DFT results

Pt2Pd4GeSi2 (Amm2), [001] axis strained uniaxially by -0.8% / PBE / longest Pt–neighbour distance in the first coordination sphere 3.238 Å / mean transverse strain ε_trans 0.307 %
intermetallic Co2PtPd (Cmmm), [001] axis strained uniaxially by +2% / PBE / longest Pt–neighbour distance in the first coordination sphere 2.734 Å / mean transverse strain ε_trans -0.547 %
PtPdGeSi (Pmc21), [001] axis strained uniaxially by -0.8% / r2SCAN / longest Pt–neighbour distance in the first coordination sphere 2.967 Å / mean transverse strain ε_trans 0.265 %
intermetallic Fe2Pt3Ni3 (Cmmm), [010] axis strained uniaxially by -3% / PBE / longest Pt–neighbour distance in the first coordination sphere 2.718 Å / mean transverse strain ε_trans 1.183 %
orthorhombic platinum silicide, (001)-plane biaxial strain: -3.6% / r2SCAN / longest Pt–neighbour distance in the first coordination sphere 2.942 Å / strain perpendicular to the (001) plane 3.689 %
intermetallic FePtNi2 (Pmmm), (001)-plane biaxial strain: +1.2% / LDA / longest Pt–neighbour distance in the first coordination sphere 2.613 Å / strain perpendicular to the (001) plane -1.095 %
zirconium titanium platinum silicide ZrTiPt2Si4 (Pm), (010)-plane biaxial strain: -0.75% / PBE / longest Pt–neighbour distance in the first coordination sphere 2.711 Å / strain perpendicular to the (010) plane 0.839 %
hafnium platinum selenide HfPtSe4 (C2/m), (100)-plane biaxial strain: -2.4% / r2SCAN+D3(BJ) / longest Pt–neighbour distance in the first coordination sphere 2.553 Å / strain perpendicular to the (100) plane 1.847 %
VPtS2Se2 (C2/m), [001] axis strained uniaxially by +3% / PBE+D3(BJ) / longest Pt–neighbour distance in the first coordination sphere 2.560 Å / mean transverse strain ε_trans -1.105 %
intermetallic Fe2Pt2PdNi (Cm), [100] axis strained uniaxially by +2.4% / LDA / longest Pt–neighbour distance in the first coordination sphere 2.681 Å / mean transverse strain ε_trans -0.757 %
W3Ta3PtAg (Pmmm), -0.75% biaxial strain in the (001) plane / r2SCAN / longest Pt–neighbour distance in the first coordination sphere 3.407 Å / strain perpendicular to the (001) plane 0.791 %
Pt2GeSi (P21/m), +1% biaxial strain in the (010) plane / PBE / longest Pt–neighbour distance in the first coordination sphere 3.189 Å / strain perpendicular to the (010) plane -1.114 %
Pt2Pd2GeSi3 (Pm), -2% biaxial strain in the (001) plane / PBEsol / longest Pt–neighbour distance in the first coordination sphere 2.920 Å / strain perpendicular to the (001) plane 2.115 %
Pt2PdNiSi4 (Pm), at 20 GPa / PBE / longest Pt–neighbour distance in the first coordination sphere 2.788 Å / volume strain εV -9.048 %
intermetallic IrPt4Al7 (P2/m), at 16 GPa / PBE / longest Pt–neighbour distance in the first coordination sphere 2.908 Å / volume strain εV -9.300 %
PtNiGeSi (Pmc21) / PBEsol / longest Pt–neighbour distance in the first coordination sphere 2.853 Å
Pt4SiGe3 (Pm), (001)-plane biaxial strain: +3% / r2SCAN / longest Pt–neighbour distance in the first coordination sphere 3.113 Å / strain perpendicular to the (001) plane -2.958 %
Fe9Pt2Ge (Cmmm), -1.5% uniaxial strain along [100] / PBE / longest Pt–neighbour distance in the first coordination sphere 2.654 Å / mean transverse strain ε_trans 0.571 %
PtPdNi2Ge4 (Pm), +0.75% biaxial strain in the (001) plane / PBEsol / longest Pt–neighbour distance in the first coordination sphere 2.911 Å / strain perpendicular to the (001) plane -0.911 %
platinum tin silicide Pt2SnSi (Pmn21), (001)-plane biaxial strain: -2% / r2SCAN / longest Pt–neighbour distance in the first coordination sphere 2.992 Å / strain perpendicular to the (001) plane 2.019 %
Fe2Co3Pt (Cmmm), +0.8% biaxial strain in the (100) plane / PBEsol / longest Pt–neighbour distance in the first coordination sphere 2.859 Å / strain perpendicular to the (100) plane -0.536 %
Pt3NiGe2Si2 (Pm), (001)-plane biaxial strain: +3% / PBEsol / longest Pt–neighbour distance in the first coordination sphere 3.132 Å / strain perpendicular to the (001) plane -3.061 %
platinum nickel germanide PtNiGe2 (Pmc21), [100] axis strained uniaxially by -1% / PBE / longest Pt–neighbour distance in the first coordination sphere 2.932 Å / mean transverse strain ε_trans 0.335 %
platinum nickel silicide PtNiSi2 (Pmc21), [010] axis strained uniaxially by -1% / PBE / longest Pt–neighbour distance in the first coordination sphere 2.824 Å / mean transverse strain ε_trans 0.329 %